## intermetallic Pt4Cu3Al (C2/m)
DFT-PBEsol results
remark: doubtful: it relaxed to a cell whose proportions differ from the given one's by over 8%
bulk modulus: 223 GPa